Computed values

Task: estimate the DFT-PBEsol result for the (100) surface plane of tetragonal TiIn3 (I4/mmm) (slab thickness = 6.2 Å).
Answer: surface energy 1.14 J/m²